| Formula | Space group | Method | Remark | Highest zone-center phonon [cm-1] |
|---|---|---|---|---|
| LaMnFeGe2 | I-4m2 | PET-OMat-S (machine-learned potential) | without LO-TO splitting | 274 |
| Zr2TiAg | P4/mmm, #123 | HSE06 | without LO-TO splitting | 250 |